{"compound": "Pb2IrLiO6", "space_group": "R3", "system": "neutral Li self-interstitial (Li_{i}), 30-atom cell, from the pure elements", "method": "optB88-vdW", "remark": "doubtful: it includes the strain energy of another functional's geometry", "E_form [eV]": -2.50}
{"compound": "TlHgRbCl6", "space_group": "P312", "system": "neutral O interstitial (O_{i}), 27-atom cell, from the pure elements", "method": "HSE06", "remark": "doubtful: it includes the strain energy of another functional's geometry", "E_form [eV]": 0.91}
{"compound": "SnPdScLi", "space_group": "F-43m", "system": "neutral Sn vacancy (V_{Sn}), 32-atom cell, from the pure elements", "method": "LDA", "E_form [eV]": 4.13}
{"compound": "TiNi3Si4", "space_group": "Pm", "system": "neutral Si vacancy (site 2 of 4), 32-atom cell, from the pure elements", "method": "r2SCAN+rVV10", "E_form [eV]": 0.61}
{"compound": "Cd2BeMgTe4", "space_group": "Cm", "system": "neutral Te vacancy (V_{Te}) (site 1 of 4), 48-atom cell, from the pure elements", "method": "PBEsol", "remark": "doubtful: it relaxed to a cell whose proportions differ from the given one's by over 8%", "E_form [eV]": 2.88}
{"compound": "Cu5Si", "space_group": "P-62m", "system": "neutral Si vacancy (V_{Si}), 36-atom cell, Si-rich", "method": "r2SCAN+D4", "E_form [eV]": 1.58}
{"compound": "HfPt6Ga", "space_group": "P4/mmm", "system": "neutral Hf vacancy, 32-atom cell, from the pure elements", "method": "PET-MAD-S 1.6 (machine-learned potential)", "E_form [eV]": 5.27}
{"compound": "Pt4CaGe2", "space_group": "P4_2/mnm", "system": "neutral H interstitial (H_{i}), 28-atom cell, from the pure elements", "method": "r2SCAN", "E_form [eV]": 0.50}